Relaxed structures from a DFT study of dicobalt hexacarbonyl tert-butylacetylene adsorbed on bare GaN(10-10)

They can include metastable forms and reference structures, such as a clean host or a free molecule. Learned potentials proposed many of the starting structures, and made any amorphous part.

A slab (C12Co2Ga88H10N88O6), relaxed in r2SCAN+rVV10 with the first 88 atoms held:
206
Lattice="14.069 0 0 -4.8031 12.853 0 0 0 33" pbc="T T F"
N 3.445 1.013 5
N 9.403 2.182 5
N 1.293 3.35 5
N 7.251 4.519 5
N -0.86 5.687 5
N 5.099 6.856 5
N 11.057 8.024 5
N 2.946 9.193 5
N 8.905 10.361 5
N 0.794 11.529 5
N 6.753 12.698 5
Ga 12.874 1.059 5.248
Ga 4.763 2.227 5.248
Ga 10.721 3.396 5.248
Ga 2.611 4.564 5.248
Ga 8.569 5.732 5.248
Ga 0.458 6.901 5.248
Ga 6.417 8.069 5.248
Ga -1.694 9.238 5.248
Ga 4.264 10.406 5.248
Ga -3.846 11.575 5.248
Ga 2.112 12.743 5.248
Ga 10.024 0.594 5.796
Ga 1.913 1.762 5.796
Ga 7.872 2.93 5.796
Ga -0.239 4.099 5.796
Ga 5.719 5.267 5.796
Ga -2.392 6.436 5.796
Ga 3.567 7.604 5.796
Ga 9.525 8.773 5.796
Ga 1.415 9.941 5.796
Ga 7.373 11.11 5.796
Ga -0.738 12.278 5.796
N 0.483 0.445 5.881
N 6.441 1.613 5.881
N 12.4 2.782 5.881
N 4.289 3.95 5.881
N 10.247 5.119 5.881
N 2.137 6.287 5.881
N 8.095 7.455 5.881
N -0.016 8.624 5.881
N 5.943 9.793 5.881
N -2.168 10.961 5.881
N 3.791 12.129 5.881
N 10.475 1.009 7.729
N 2.364 2.178 7.729
N 8.323 3.346 7.729
N 0.212 4.514 7.729
N 6.17 5.683 7.729
N -1.94 6.851 7.729
N 4.018 8.02 7.729
N 9.976 9.188 7.729
N 1.866 10.357 7.729
N 7.824 11.525 7.729
N -0.287 12.694 7.729
Ga 5.942 1.153 7.779
Ga 11.9 2.322 7.779
Ga 3.789 3.49 7.779
Ga 9.748 4.659 7.779
Ga 1.637 5.827 7.779
Ga 7.595 6.995 7.779
Ga -0.515 8.164 7.779
Ga 5.443 9.332 7.779
Ga -2.667 10.501 7.779
Ga 3.291 11.669 7.779
Ga 9.249 12.838 7.779
N 7.502 0.431 8.649
Ga 2.98 0.585 8.622
N 13.46 1.599 8.649
Ga 8.939 1.754 8.622
N 5.35 2.768 8.649
Ga 0.828 2.922 8.622
N 11.308 3.936 8.649
Ga 6.787 4.091 8.622
N 3.197 5.104 8.649
Ga -1.324 5.259 8.622
N 9.156 6.273 8.649
Ga 4.634 6.428 8.622
N 1.045 7.441 8.649
Ga 10.592 7.596 8.622
N 7.003 8.61 8.649
Ga 2.482 8.765 8.622
N -1.107 9.778 8.649
Ga 8.44 9.933 8.622
N 4.851 10.947 8.649
Ga 0.33 11.101 8.622
N -3.26 12.115 8.649
Ga 6.288 12.27 8.622
N 3.444 1.004 10.477
Ga 12.992 1.163 10.516
N 9.405 2.189 10.478
Ga 4.856 2.332 10.462
N 1.294 3.345 10.482
Ga 10.846 3.506 10.505
N 7.26 4.524 10.478
Ga 2.717 4.681 10.493
N -0.86 5.686 10.484
Ga 8.691 5.855 10.507
N 5.112 6.848 10.493
Ga 0.576 7.013 10.516
N 11.05 8.023 10.484
Ga 6.543 8.184 10.517
N 2.948 9.19 10.485
Ga -1.581 9.345 10.515
N 8.894 10.36 10.489
Ga 4.393 10.504 10.495
N 0.787 11.527 10.478
Ga -3.733 11.677 10.516
N 6.74 12.705 10.495
Ga 2.225 12.827 10.463
N 6.441 1.613 11.319
N 0.452 0.412 11.408
Ga 9.997 0.602 11.387
Ga 1.876 1.71 11.359
N 12.37 2.757 11.411
Ga 7.873 2.934 11.373
N 4.284 3.93 11.37
Ga -0.269 4.069 11.354
N 10.228 5.101 11.398
Ga 5.726 5.242 11.386
N 2.118 6.264 11.406
Ga 11.658 6.423 11.362
N 8.077 7.438 11.421
Ga 3.551 7.575 11.363
N -0.049 8.596 11.409
Ga 9.509 8.763 11.377
N 5.921 9.777 11.412
Ga 1.367 9.908 11.361
N -2.21 10.922 11.411
Ga 7.347 11.099 11.376
N 3.77 12.127 11.369
Ga -0.799 12.22 11.368
Ga 5.887 1.102 13.04
N 2.353 2.208 13.213
N 8.308 3.334 13.24
Ga 3.697 3.56 13.184
N 1.905 10.348 13.214
Ga 3.365 11.577 13.187
N -0.287 12.691 13.19
N 10.438 1.033 13.288
Ga 11.907 2.334 13.346
N 0.213 4.542 13.253
Ga 9.758 4.675 13.296
N 6.193 5.643 13.289
Ga 1.652 5.853 13.342
N -1.917 6.894 13.267
Ga 7.609 7.006 13.349
N 4.059 8.02 13.27
N 10.036 9.238 13.282
Ga 5.48 9.354 13.349
N 7.861 11.561 13.282
Ga 0.066 0.012 13.372
Ga -0.482 8.244 13.371
Ga -2.569 10.587 13.398
Ga 0.688 2.813 13.876
Ga -1.466 5.156 13.882
Ga 4.532 6.307 13.936
Ga 10.465 7.494 13.891
Ga 2.372 8.643 13.883
Ga 8.341 9.83 13.895
Ga 6.189 12.184 13.938
N 7.439 0.399 13.994
N 5.309 2.704 13.995
Ga 2.976 0.594 14.094
N 13.445 1.596 14.135
N 11.28 3.934 14.137
N 3.194 5.084 14.126
N 9.152 6.257 14.14
N 1.047 7.44 14.14
N 7.018 8.613 14.134
N 4.85 10.958 14.125
Ga 0.344 11.096 14.093
Ga 8.87 1.747 14.155
Ga 6.771 4.019 14.153
N -1.021 9.85 14.172
N -3.181 12.19 14.172
C 7.073 0.162 15.316
C 5.043 2.36 15.318
O 4.088 1.582 15.581
O 1.418 12.125 15.579
H 8.985 3.963 15.747
C 8.272 3.308 16.242
O 10.679 0.2 16.382
C 9.625 0.684 16.424
C 5.774 4.865 16.411
O 5.378 5.955 16.362
Co 8.033 1.35 16.54
Co 6.305 3.226 16.537
C 8.048 3.09 17.542
H 10.55 4.01 17.833
C 7.4 0.481 17.943
C 5.399 2.688 17.954
H 8.587 5.659 17.991
H 10.442 2.434 18.632
C 10.16 3.486 18.709
O 4.759 2.353 18.836
C 8.634 3.636 18.813
O 2.192 12.717 18.811
C 8.265 5.126 18.888
H 7.187 5.256 18.996
H 10.632 3.901 19.602
H 8.751 5.58 19.754
H 8.436 1.869 20.065
C 8.135 2.918 20.064
H 7.049 2.967 20.149
H 8.562 3.388 20.951

A slab (C12Co2Ga88H10N88O6), relaxed in r2SCAN+rVV10 with the first 88 atoms held:
206
Lattice="14.069 0 0 -4.8031 12.853 0 0 0 33" pbc="T T F"
N 3.445 1.013 5
N 9.403 2.182 5
N 1.293 3.35 5
N 7.251 4.519 5
N -0.86 5.687 5
N 5.099 6.856 5
N 11.057 8.024 5
N 2.946 9.193 5
N 8.905 10.361 5
N 0.794 11.529 5
N 6.753 12.698 5
Ga 12.874 1.059 5.248
Ga 4.763 2.227 5.248
Ga 10.721 3.396 5.248
Ga 2.611 4.564 5.248
Ga 8.569 5.732 5.248
Ga 0.458 6.901 5.248
Ga 6.417 8.069 5.248
Ga -1.694 9.238 5.248
Ga 4.264 10.406 5.248
Ga -3.846 11.575 5.248
Ga 2.112 12.743 5.248
Ga 10.024 0.594 5.796
Ga 1.913 1.762 5.796
Ga 7.872 2.93 5.796
Ga -0.239 4.099 5.796
Ga 5.719 5.267 5.796
Ga -2.392 6.436 5.796
Ga 3.567 7.604 5.796
Ga 9.525 8.773 5.796
Ga 1.415 9.941 5.796
Ga 7.373 11.11 5.796
Ga -0.738 12.278 5.796
N 0.483 0.445 5.881
N 6.441 1.613 5.881
N 12.4 2.782 5.881
N 4.289 3.95 5.881
N 10.247 5.119 5.881
N 2.137 6.287 5.881
N 8.095 7.455 5.881
N -0.016 8.624 5.881
N 5.943 9.793 5.881
N -2.168 10.961 5.881
N 3.791 12.129 5.881
N 10.475 1.009 7.729
N 2.364 2.178 7.729
N 8.323 3.346 7.729
N 0.212 4.514 7.729
N 6.17 5.683 7.729
N -1.94 6.851 7.729
N 4.018 8.02 7.729
N 9.976 9.188 7.729
N 1.866 10.357 7.729
N 7.824 11.525 7.729
N -0.287 12.694 7.729
Ga 5.942 1.153 7.779
Ga 11.9 2.322 7.779
Ga 3.789 3.49 7.779
Ga 9.748 4.659 7.779
Ga 1.637 5.827 7.779
Ga 7.595 6.995 7.779
Ga -0.515 8.164 7.779
Ga 5.443 9.332 7.779
Ga -2.667 10.501 7.779
Ga 3.291 11.669 7.779
Ga 9.249 12.838 7.779
N 7.502 0.431 8.649
Ga 2.98 0.585 8.622
N 13.46 1.599 8.649
Ga 8.939 1.754 8.622
N 5.35 2.768 8.649
Ga 0.828 2.922 8.622
N 11.308 3.936 8.649
Ga 6.787 4.091 8.622
N 3.197 5.104 8.649
Ga -1.324 5.259 8.622
N 9.156 6.273 8.649
Ga 4.634 6.428 8.622
N 1.045 7.441 8.649
Ga 10.592 7.596 8.622
N 7.003 8.61 8.649
Ga 2.482 8.765 8.622
N -1.107 9.778 8.649
Ga 8.44 9.933 8.622
N 4.851 10.947 8.649
Ga 0.33 11.101 8.622
N -3.26 12.115 8.649
Ga 6.288 12.27 8.622
Ga 7.037 0.013 10.507
N 3.458 1.006 10.493
Ga 12.991 1.171 10.516
N 9.396 2.18 10.484
Ga 4.89 2.341 10.517
N 1.294 3.347 10.485
Ga 10.834 3.503 10.515
N 7.241 4.518 10.489
Ga 2.739 4.661 10.495
N -0.867 5.684 10.478
Ga 8.683 5.835 10.516
N 5.086 6.862 10.495
Ga 0.571 6.984 10.463
N 11.056 8.014 10.477
Ga 6.535 8.174 10.516
N 2.948 9.2 10.478
Ga -1.602 9.343 10.462
N 8.906 10.356 10.482
Ga 4.389 10.517 10.505
N 0.803 11.535 10.478
Ga -3.74 11.691 10.493
N 6.752 12.697 10.484
N -0.016 8.624 11.319
N 0.464 0.422 11.406
Ga 10.004 0.58 11.362
N 6.423 1.595 11.421
Ga 1.897 1.733 11.362
N 12.366 2.754 11.409
Ga 7.855 2.921 11.377
N 4.267 3.935 11.412
Ga -0.287 4.066 11.361
N 10.206 5.08 11.411
Ga 5.693 5.257 11.376
N 2.117 6.284 11.369
Ga 11.616 6.378 11.368
N 8.064 7.422 11.408
Ga 3.541 7.613 11.387
Ga 9.488 8.721 11.359
N 5.913 9.768 11.411
Ga 1.417 9.945 11.373
N -2.172 10.941 11.37
Ga 7.343 11.08 11.354
N 3.771 12.112 11.398
Ga -0.731 12.253 11.386
Ga -0.57 8.113 13.039
N 0.251 4.506 13.214
Ga 1.711 5.734 13.186
N -1.941 6.849 13.191
N 9.965 9.219 13.213
N 1.851 10.344 13.241
Ga -2.76 10.57 13.184
Ga -0.002 0.011 13.342
N 10.498 1.051 13.267
Ga 5.956 1.164 13.349
N 2.405 2.178 13.269
N 8.382 3.396 13.282
Ga 3.826 3.512 13.348
N 6.207 5.718 13.282
N 3.981 8.044 13.288
Ga 5.45 9.345 13.345
N 7.825 11.553 13.253
Ga 3.3 11.686 13.297
N -0.264 12.654 13.289
Ga 11.933 2.402 13.371
Ga 9.846 4.745 13.398
Ga 7.678 7.022 13.372
Ga 2.878 0.465 13.935
Ga 8.811 1.652 13.891
Ga 0.718 2.8 13.882
Ga 6.687 3.988 13.895
Ga 4.535 6.342 13.938
Ga 8.3 9.824 13.876
Ga 6.146 12.167 13.882
N 0.982 7.409 13.993
N -1.148 9.715 13.995
N 7.498 0.414 14.14
N 13.462 1.597 14.14
N 5.364 2.77 14.134
N 3.196 5.116 14.125
Ga -1.31 5.254 14.093
Ga 10.588 7.604 14.094
N 6.988 8.607 14.135
N 4.823 10.944 14.137
N -3.262 12.095 14.126
N 11.394 4.008 14.172
N 9.234 6.347 14.172
Ga 2.414 8.757 14.155
Ga 0.314 11.03 14.152
C 0.617 7.172 15.315
C -1.412 9.37 15.318
O -0.235 6.283 15.578
O -2.368 8.593 15.582
H 2.529 10.975 15.75
C 1.818 10.318 16.246
O 3.732 0.113 16.366
O 4.225 7.21 16.376
C 3.171 7.694 16.421
C -0.677 11.875 16.411
Co 1.579 8.358 16.538
Co -0.149 10.235 16.538
C 1.594 10.096 17.544
H 4.081 11.06 17.843
C 0.934 7.491 17.936
C -1.059 9.706 17.956
H 2.094 12.667 18.024
H 4.005 9.47 18.616
C 3.703 10.515 18.71
O 0.514 6.876 18.798
O -1.704 9.383 18.838
C 2.175 10.637 18.82
C 1.782 12.119 18.915
H 0.702 12.229 19.026
H 4.17 10.924 19.608
H 2.263 12.571 19.786
H 2.016 8.851 20.047
H 0.605 9.916 20.147
C 1.692 9.893 20.061
H 2.11 10.36 20.956

A slab (C12Co2Ga88H10N88O6), relaxed in r2SCAN+rVV10 with the first 88 atoms held:
206
Lattice="14.069 0 0 -4.8031 12.853 0 0 0 33" pbc="T T F"
N 3.445 1.013 5
N 9.403 2.182 5
N 1.293 3.35 5
N 7.251 4.519 5
N -0.86 5.687 5
N 5.099 6.856 5
N 11.057 8.024 5
N 2.946 9.193 5
N 8.905 10.361 5
N 0.794 11.529 5
N 6.753 12.698 5
Ga 12.874 1.059 5.248
Ga 4.763 2.227 5.248
Ga 10.721 3.396 5.248
Ga 2.611 4.564 5.248
Ga 8.569 5.732 5.248
Ga 0.458 6.901 5.248
Ga 6.417 8.069 5.248
Ga -1.694 9.238 5.248
Ga 4.264 10.406 5.248
Ga -3.846 11.575 5.248
Ga 2.112 12.743 5.248
Ga 10.024 0.594 5.796
Ga 1.913 1.762 5.796
Ga 7.872 2.93 5.796
Ga -0.239 4.099 5.796
Ga 5.719 5.267 5.796
Ga -2.392 6.436 5.796
Ga 3.567 7.604 5.796
Ga 9.525 8.773 5.796
Ga 1.415 9.941 5.796
Ga 7.373 11.11 5.796
Ga -0.738 12.278 5.796
N 0.483 0.445 5.881
N 6.441 1.613 5.881
N 12.4 2.782 5.881
N 4.289 3.95 5.881
N 10.247 5.119 5.881
N 2.137 6.287 5.881
N 8.095 7.455 5.881
N -0.016 8.624 5.881
N 5.943 9.793 5.881
N -2.168 10.961 5.881
N 3.791 12.129 5.881
N 10.475 1.009 7.729
N 2.364 2.178 7.729
N 8.323 3.346 7.729
N 0.212 4.514 7.729
N 6.17 5.683 7.729
N -1.94 6.851 7.729
N 4.018 8.02 7.729
N 9.976 9.188 7.729
N 1.866 10.357 7.729
N 7.824 11.525 7.729
N -0.287 12.694 7.729
Ga 5.942 1.153 7.779
Ga 11.9 2.322 7.779
Ga 3.789 3.49 7.779
Ga 9.748 4.659 7.779
Ga 1.637 5.827 7.779
Ga 7.595 6.995 7.779
Ga -0.515 8.164 7.779
Ga 5.443 9.332 7.779
Ga -2.667 10.501 7.779
Ga 3.291 11.669 7.779
Ga 9.249 12.838 7.779
N 7.502 0.431 8.649
Ga 2.98 0.585 8.622
N 13.46 1.599 8.649
Ga 8.939 1.754 8.622
N 5.35 2.768 8.649
Ga 0.828 2.922 8.622
N 11.308 3.936 8.649
Ga 6.787 4.091 8.622
N 3.197 5.104 8.649
Ga -1.324 5.259 8.622
N 9.156 6.273 8.649
Ga 4.634 6.428 8.622
N 1.045 7.441 8.649
Ga 10.592 7.596 8.622
N 7.003 8.61 8.649
Ga 2.482 8.765 8.622
N -1.107 9.778 8.649
Ga 8.44 9.933 8.622
N 4.851 10.947 8.649
Ga 0.33 11.101 8.622
N -3.26 12.115 8.649
Ga 6.288 12.27 8.622
N 3.452 1.014 10.479
Ga 12.993 1.165 10.509
N 9.403 2.178 10.483
Ga 4.881 2.35 10.503
N 1.301 3.342 10.486
Ga 10.842 3.501 10.513
N 7.244 4.519 10.482
Ga 2.731 4.683 10.513
N -0.853 5.689 10.473
Ga 8.684 5.84 10.512
N 5.086 6.86 10.488
Ga 0.581 7.013 10.506
N 11.053 8.027 10.47
Ga 6.533 8.174 10.513
N 2.926 9.2 10.497
Ga -1.578 9.324 10.473
N 8.907 10.358 10.473
Ga 4.382 10.503 10.508
N 0.796 11.533 10.479
Ga -3.75 11.684 10.476
N 6.76 12.693 10.477
Ga 2.236 12.852 10.502
Ga 9.998 0.559 11.346
Ga -0.259 4.076 11.347
Ga 11.637 6.405 11.341
N 0.485 0.409 11.422
N 6.414 1.593 11.387
Ga 1.913 1.736 11.372
N 12.388 2.755 11.408
Ga 7.844 2.911 11.353
N 4.264 3.936 11.409
N 10.222 5.09 11.395
Ga 5.696 5.256 11.368
N 2.11 6.276 11.412
N 8.063 7.426 11.401
Ga 3.537 7.597 11.379
N -0.05 8.627 11.409
Ga 9.476 8.729 11.362
N 5.914 9.761 11.404
Ga 1.38 9.949 11.404
N -2.161 10.966 11.355
Ga 7.341 11.063 11.357
N 3.767 12.098 11.392
Ga -0.721 12.285 11.384
Ga -2.675 10.484 13.09
N 10.494 1.031 13.244
N 8.348 3.384 13.25
N -1.903 6.845 13.182
N 10.006 9.211 13.179
N 7.821 11.552 13.209
Ga 14 0.022 13.279
Ga 5.945 1.169 13.295
N 2.373 2.162 13.26
Ga 11.923 2.345 13.343
Ga 3.807 3.513 13.338
N 0.244 4.529 13.251
Ga 9.778 4.723 13.345
N 6.214 5.729 13.267
Ga 1.668 5.859 13.346
Ga -0.454 8.097 13.254
N 4.042 8.055 13.283
N 1.813 10.376 13.293
Ga 3.301 11.664 13.311
N -0.31 12.676 13.253
Ga 7.672 7.067 13.371
Ga 5.517 9.351 13.361
Ga 8.813 1.652 13.852
Ga 0.712 2.813 13.884
Ga 6.664 3.99 13.876
Ga -1.443 5.146 13.864
Ga 4.526 6.325 13.893
Ga 6.151 12.153 13.866
Ga 10.569 7.547 14.026
Ga 2.377 8.684 13.969
N 7.497 0.425 14.058
Ga 2.975 0.579 14.12
N 5.351 2.761 14.107
N 11.31 3.935 14.13
N 3.202 5.107 14.134
N 9.21 6.318 14.142
Ga 8.416 9.917 14.07
N 4.836 10.941 14.125
N 13.469 1.587 14.152
N 1.042 7.449 14.15
N 7.069 8.664 14.155
N -1.162 9.746 14.19
N -3.27 12.053 14.202
Ga 0.317 11.155 14.263
C -1.863 9.485 15.357
C -3.489 11.346 15.389
O -2.501 8.405 15.52
O 9.45 10.787 15.562
O 3.271 0.853 15.958
O 2.439 9.49 16.314
C 6.348 0.136 16.51
C -1.175 12.586 16.497
C 1.663 10.32 16.553
Co -2.035 10.843 16.611
Co 0.476 11.582 16.615
O 6.949 1.049 16.841
C -3.039 9.838 17.663
C -0.683 10.87 17.948
C -1.058 12.246 17.914
H 1.785 1.265 17.997
H 4.234 2.07 17.964
O 10.394 9.271 18.418
H -0.465 10.272 18.821
C 1.978 0.756 18.942
C 4.35 1.587 18.935
H -3.478 12.735 19.003
C 3.454 0.351 19.061
H 5.4 1.322 19.067
H 4.084 2.308 19.71
H 1.717 1.433 19.758
C -1.104 12.514 20.401
H -1.755 11.645 20.526
H -0.066 12.186 20.493
H 3.492 0.356 21.216
